First-principles data

Th₂B₂O₇ (010) surface (P1̄, no. 2), against: SiC
functional: band alignment (HSE06, as a correction to r2SCAN)
CBO with respect to cubic SiC (HSE06): 3.22 eV
HSE06 valence band offset (hole barrier) from cubic SiC: 0.90 eV
HSE06 limiting barrier height for carriers from cubic SiC at the most stable facet: 0.90 eV